[DD-PBE0] Cl interstitial in 2:3:1 (In:Ga:Zn) amorphous In-Ga-Zn oxide, site where it sits as a chloride ion in charge state -1, Cl bonded to Zn at 2.40 Å and In at 2.50 Å, EF at the CBM, relative to ½Cl2 (remark: a learned potential made the glass; not checked against measurements; one site in one model; includes a lasting rearrangement of the glass): E^f (q = -1) = -2.43 eV